Computed values

r2SCAN predicts that the (101) surface of Nb2OsB2 (space group P4/mnc) has a work function of 4.46 eV.